Calculated properties

When Y3Sc3IrSi2 in P-62m is calculated with r2SCAN, the ⟨μ_spin(Y)⟩ including induced moments is 0.22 μB and the ⟨μ_spin(Sc)⟩ including induced moments is 0.23 μB.
We ran r2SCAN on Cs3ZnF6 in C2/m and found that its ⟨μ_spin(Zn)⟩ including induced moments is 1 μB.
When monoclinic Na3VCl6 in No. 5 is calculated with r2SCAN+U+rVV10, the ⟨μ_spin(V)⟩ including induced moments is 2 μB.
When LaMnNiP2 in I-4m2 is calculated with r2SCAN, the ⟨μ_spin(Mn)⟩ including induced moments is 3.96 μB.